Computed values

Zr5In (P-62m) was studied in r2SCAN, where its width of the energy range where the principal components of Re ε differ in sign equals 0.00 eV and its mean imaginary part of the interband dielectric function from 800 to 2500 nm equals 52. Within r²SCAN+rVV10, C10H15Cl2CrO (P-1) is found to have a m_e* (2° from [100]) of 23 m₀.